Simulation summary

formula	symmetry	case	method	remark	result
orthorhombic indium(II) sulfide	Pnnm	S vacancy	r2SCAN with HSE06 band edges	-	unpaired electron number in the q = +2 state 0.00; unpaired electron number in the q = 0 state 0.00; unpaired electron number in the q = -1 state 1; unpaired electron number in the q = -2 state 0.00
cubic Zn₄TeSe₃	P-43m	native Se interstitial	r2SCAN+rVV10 with HSE06 band edges	-	unpaired electron number in the q = +1 state 1; unpaired electron number in the q = 0 state 0.00; unpaired electron number in the q = -2 state 0.00
RbGd2CuS4	Cmcm	(130) surface, ending in half a plane of Cu over Rb	r2SCAN	-	surface energy σ 0.47 J m⁻²
monoclinic CsDyMo₂O₈ (100) surface	P2/c	top layer half a plane of Cs, then O, from the bulk band edges	r2SCAN	4f levels left out	IP 5.20 eV